| compound | functional | remark | shortest Al-Cu distance (adsorbate Al, surface Cu) [Å] | shortest bond from adsorbate Al to surface Al [Å] | shortest I-Al distance (adsorbate I, surface Al) [Å] | aluminum–carbon bond length in the adsorbate [Å] | carbon–hydrogen bond length in the adsorbate [Å] | longest Al-I bond length in the adsorbate [Å] |
|---|---|---|---|---|---|---|---|---|
| Al(CH3)I2* on Al/Cu-terminated θ-CuAl2(101) | rev-vdW-DF2 | some starts fell apart, so it may be short-lived | 2.37 | 3.10 | 2.72 | 1.96 | 1.10 | 2.83 |